Computed values

Task: estimate the HSE06 at r²SCAN's lattice result for the Ge_C-H_i associate in C [Fd-3m, #227] (defect charge +1, C1 point symmetry).
Answer: mean H–C distance over 2 neighbors of the defect H atom in a 96-site cell with one k-point 1.146 Å